Calculated properties

Si2BAs [No. 112] by HSE06 with spin-orbit coupling → theoretical energy gap 0.00 eV